Calculations on TiGeSb (#129) with GGA-PBE (remark: doubtful: it includes the strain energy of another functional's geometry) yield a ΔE$_{f}$ of -0.39 eV per atom. Calculations on CsW2O6 (Fd-3m) with r²SCAN (remark: doubtful: it includes the strain energy of another functional's geometry) yield a ΔE$_{f}$ of -2.34 eV per atom.